Q: What does RPBE + harmonic transition-state theory on rescaled rev-vdW-DF2 geometries and vibrations give for penetration of atomic fluorine into the aluminum-terminated (100) surface of NiAl (1.5 F atoms/nm², from the lowest-energy site within 2.15 Å below the surface to the lowest-energy site at a depth of 2.15–4.3 Å) (remark: not checked against measurements)?
A: The log₁₀(k/s⁻¹) at 200 °C is 1.8, the log₁₀(k/s⁻¹) at 300 °C is 3.6 and the log₁₀(k/s⁻¹) at 400 °C is 5.0.

Task: estimate the BEEF-vdW + harmonic transition-state theory on rescaled rev-vdW-DF2 geometries and vibrations result for inward migration of N at Al-terminated γ-TiAl(110) (indices of the four-atom cell, 1.5 N atoms/nm², from its most stable site on the surface to that up to 2.15 Å deep) (remark: not checked against measurements).
Answer: log₁₀(k/s⁻¹) at 200 °C -5.0, log₁₀(k/s⁻¹) at 300 °C -1.8 and log₁₀(k/s⁻¹) at 400 °C 0.4

Task: estimate the rev-vdW-DF2 + harmonic transition-state theory result for out-diffusion of F toward the Ni-terminated δ-Ni₂Si(100) surface (b<a<c axes, F at 1.9 atoms per nm², from the minimum-energy site in the 0–2.15 Å depth range to the minimum-energy site at the surface) (remark: not checked against measurements; rough, as the saddle is mainly a motion of other atoms; the saddle leads to a state with a displaced host atom).
Answer: log₁₀(k/s⁻¹) at 200 °C 8.8, log₁₀(k/s⁻¹) at 300 °C 9.5 and log₁₀(k/s⁻¹) at 400 °C 10.0

Q: What does r2SCAN+rVV10 + harmonic transition-state theory on rescaled rev-vdW-DF2 geometries and vibrations give for inward diffusion of N at the Si-terminated NbSi2(10-12) surface (1.0 N atoms/nm², from its most stable site on the surface to that up to 2.15 Å deep) (remark: not checked against measurements)?
A: The log₁₀(k/s⁻¹) at 200 °C is -8.1, the log₁₀(k/s⁻¹) at 300 °C is -4.4 and the log₁₀(k/s⁻¹) at 400 °C is -1.8.

Task: estimate the transition-state theory on r2SCAN+rVV10 result for the reaction S-S + NH3 → S-NH2 + H-S of one molecule with one S-S bond in amorphous GeS2 (at one 2.06 Å bond picked as typical, with the attacked S bonded to 2 S, and the leaving S to 1 S and 1 Ge at an angle of 96° to the bond) (remark: not checked against measurements; a learned potential made the glass; may be several orders of magnitude too high; no tunnelling or back reaction).
Answer: common logarithm of the rate constant in s⁻¹ at T = 25 °C, given a molecule neighboring the bond -15.9 and log₁₀ of the pseudo-first-order rate constant per bond in s⁻¹, in equilibrium with gas at 1 bar and 25 °C -16.4

Q: What does BEEF-vdW + harmonic transition-state theory on rescaled rev-vdW-DF2 geometries and vibrations give for in-diffusion of O at N-terminated ε-TaN(101̄1) (1.2 O/nm², most stable surface site → most stable subsurface site within the top 2.15 Å) (remark: not checked against measurements)?
A: The log₁₀(k/s⁻¹) at 200 °C is -16.2, the log₁₀(k/s⁻¹) at 300 °C is -11.2 and the log₁₀(k/s⁻¹) at 400 °C is -7.7.

Q: What does rev-vdW-DF2 + harmonic transition-state theory give for outward B diffusion at the (100) facet of ferromagnetic Ni (1.8 × 10¹⁴ B atoms/cm², migration from the most favorable site 2.15–4.3 Å deep to the most favorable one no deeper than 2.15 Å) (remark: not checked against measurements; a whole plane shifted sideways, so it may depend on the slab's size; the saddle leads to a state with a displaced host atom)?
A: The log₁₀(k/s⁻¹) at 200 °C is 4.0, the log₁₀(k/s⁻¹) at 300 °C is 5.6 and the log₁₀(k/s⁻¹) at 400 °C is 6.7.

Task: estimate the RPBE + harmonic transition-state theory on rescaled rev-vdW-DF2 geometries and vibrations result for inward diffusion of C at the Al-terminated θ-CuAl2(001) surface (1.4 C atoms/nm², from its most stable site up to 2.15 Å deep to that 2.15 to 5 Å deep) (remark: not checked against measurements).
Answer: log₁₀(k/s⁻¹) at 200 °C 8.4, log₁₀(k/s⁻¹) at 300 °C 9.2 and log₁₀(k/s⁻¹) at 400 °C 9.8

Task: estimate the r2SCAN+rVV10 + harmonic transition-state theory on rescaled rev-vdW-DF2 geometries and vibrations result for S in-diffusion at the Si-terminated (011) surface of MnP-type RhSi (b shortest, c longest axis, 1.3 S atoms/nm², from the most stable site on top to the most stable one up to 2.15 Å below the surface) (remark: not checked against measurements; rough, as the saddle is mainly a motion of other atoms; the saddle leads to a state with a displaced host atom).
Answer: log₁₀(k/s⁻¹) at 200 °C -31.8, log₁₀(k/s⁻¹) at 300 °C -24.0 and log₁₀(k/s⁻¹) at 400 °C -18.6

Q: What does transition-state theory on r2SCAN+rVV10 give for the reaction P=O + HCl → P(Cl)-OH of one molecule with one P=O bond in borophosphosilicate glass with three B and two P to 14 Si (modelled as Si28B6P4O75) (at one 1.45 Å bond picked for a low transition state and for a low product, with the attacked P bonded to 4 O, and the double bond's O to 1 P) (remark: not checked against measurements; the glass is a bond-switching model; may be several orders of magnitude too high; no tunnelling or back reaction)?
A: The common logarithm of the rate constant in s⁻¹ at T = 25 °C, given a molecule neighboring the bond is -8.2 and the log₁₀ of the pseudo-first-order rate constant per bond in s⁻¹, in equilibrium with gas at 1 bar and 25 °C is -8.2.

Task: estimate the BEEF-vdW + harmonic transition-state theory on rescaled rev-vdW-DF2 geometries and vibrations result for diffusion of subsurface N toward the stepped Ru(101̄5) surface (N coverage 9.9 nm⁻² (10 per cell), least strongly bound atom, lowest-energy site at depth 2.15–4.3 Å → lowest-energy subsurface site at depth ≤ 2.15 Å, others stay on the surface) (remark: not checked against measurements).
Answer: log₁₀(k/s⁻¹) at 200 °C 2.8, log₁₀(k/s⁻¹) at 300 °C 4.5 and log₁₀(k/s⁻¹) at 400 °C 5.8

Q: What does r2SCAN+rVV10 + harmonic transition-state theory on rescaled rev-vdW-DF2 geometries and vibrations give for outward hopping of O atoms at the RuAl(110) surface with Al/Ru termination (1.3 O/nm², subsurface (≤ 2.15 Å deep) → surface, most stable site of each) (remark: not checked against measurements; the slab may have a lower magnetic state; almost no barrier, so only a formal rate)?
A: The log₁₀(k/s⁻¹) at 200 °C is 12.6, the log₁₀(k/s⁻¹) at 300 °C is 12.6 and the log₁₀(k/s⁻¹) at 400 °C is 12.7.

Task: estimate the BEEF-vdW + harmonic transition-state theory on rescaled rev-vdW-DF2 geometries and vibrations result for inward diffusion of N at the Si-terminated (021) face of the C49 phase of TiSi₂ (axes a < c < b, the most weakly bound atom of an adsorbed layer of 4.9 N atoms/nm² (4 per cell), with the others left on the surface, from its most stable site up to 2.37 Å deep to that 2.37 to 4.73 Å deep) (remark: not checked against measurements; the real surface would probably be partly covered by its own adatoms).
Answer: log₁₀(k/s⁻¹) at 200 °C -15.8, log₁₀(k/s⁻¹) at 300 °C -10.8 and log₁₀(k/s⁻¹) at 400 °C -7.3

Task: estimate the transition-state theory on r2SCAN+rVV10 result for the reaction Hf-O + CH3OH → Hf-OCH3 + H-O of one molecule with one Hf-O bond in HfSiO₄ in the amorphous state (at one 1.98 Å bond selected for a low transition-state energy, attacked Hf coordinated by 6 O, leaving O by 1 Si and 1 Hf, Hf–O–Si angle 142°) (remark: not checked against measurements; a learned potential made the glass; other bonds change too; the search is unsure in glasses with a metal; the attacked bond doesn't fully break; a higher saddle may lie on the way; no tunnelling or back reaction).
Answer: common logarithm of the rate constant in s⁻¹ at T = 400 °C, given a molecule neighboring the bond 10.7, log₁₀ of the pseudo-first-order rate constant per bond in s⁻¹, in equilibrium with gas at 1 bar and 400 °C 7.4, common logarithm of the rate constant in s⁻¹ at T = 900 °C, given a molecule neighboring the bond 11.6 and log₁₀ of the pseudo-first-order rate constant per bond in s⁻¹, in equilibrium with gas at 1 bar and 900 °C 5.6

Task: estimate the BEEF-vdW + harmonic transition-state theory on rescaled rev-vdW-DF2 geometries and vibrations result for O out-diffusion at Si-terminated PtSi(011) (b<a<c axes, O at 1.3 atoms per nm², from the minimum-energy site in the 0–2.37 Å depth range to the minimum-energy site at the surface) (remark: not checked against measurements; metastable, as a structure with a displaced host atom lies lower; the saddle leads to a state with a displaced host atom).
Answer: log₁₀(k/s⁻¹) at 200 °C 1.5, log₁₀(k/s⁻¹) at 300 °C 3.5 and log₁₀(k/s⁻¹) at 400 °C 4.9

Task: estimate the BEEF-vdW + harmonic transition-state theory on rescaled rev-vdW-DF2 geometries and vibrations result for hydrogen ingress at the Co/Si-terminated (110) face of CoSi₂ (inward hop of the weakest-bound adsorbed H (9.9 nm⁻², 8/cell) from its most stable surface site to the most stable site ≤2.15 Å under the surface, other adatoms remaining on top, no tunneling) (remark: not checked against measurements; metastable, as a structure with another adatom moved lies lower; rough, as the saddle is mainly a motion of other atoms; the saddle leads to a state with another adatom moved).
Answer: log₁₀(k/s⁻¹) at 200 °C -1.0, log₁₀(k/s⁻¹) at 300 °C 1.5 and log₁₀(k/s⁻¹) at 400 °C 3.2